Computed values

crystal & space group & functional & largest single-site spin moment (m_max) [μB] \\
\hline
Cu2 Mn1 O5 Si1 & P4/nmm & PBE+U & 4.330 \\
Li3 Ni3 O8 Ti1 & C2/c & r2SCAN meta-GGA & 1.630 \\